Calculated properties

Q: What does HSE06 hybrid DFT give for a thallium atom occupying a tin lattice site in SnGeSeTe (Cc, #9) (1/8 substitution)?
A: The computed gap between filled and empty levels is 0.000 eV.